First-principles data

## Al1 Na1 Te2 [I4/mcm]
HSE06 results
calculated least direct gap: 2.03 eV

## Hf1 N4 Si2 [R3̄m]
r2SCAN results
density: 5.88 g/cm³
cohesive energy: 6.23 eV/atom

## N5 Te1 Zr4 [P3̄m1]
PBEsol results
bulk modulus: 130 GPa

## NbNi6Al [P63/mmc]
r2SCAN results
volume: 11.5 Å³ per atom

## Al3 Ba1 Li1 N4 [P4₂/m]
HSE06 results
calculated least direct gap: 3.59 eV

## Lu15 Ni1 O40 Sc1 Ti7 [P1]
r2SCAN results
density: 6.99 g/cm³
energy above competing phases: 91 meV/atom
cohesive energy: 6.93 eV/atom

## O12 Ti5 Zr1 [Cm]
r2SCAN results
volume: 11.9 Å³ per atom

## titanyl sulfate [P4/n]
r2SCAN+U results
formation energy: -2.23 eV per atom
experiment: TiO(SO4) (phase not stated): formation enthalpy -1637 kJ/mol (298 K)

## Ca16Si7PoO32 [Pm]
PBE0 results
formation energy: -3.04 eV per atom

## niobium ditelluride [R3̄c]
r2SCAN+D4 results
density: 6.66 g/cm³
energy above competing phases: 29 meV/atom
states at Fermi level: 0.25 per eV per atom
experiment: NbTe2 (hexagonal): density 7.6 g/cm³ (298 K)

## Pd4InAl [Pmn21], (120) surface
r2SCAN+rVV10 results
surface energy: 1.64 J/m²

## As1 Cs1 S3 [C2/m]
r2SCAN+rVV10 results
density: 3.26 g/cm³
energy above competing phases: 7 meV/atom
cohesive energy: 3.26 eV/atom